When CaC2 [I4/mmm] is calculated with r2SCAN, the net magnetization is 0.00 μB per atom.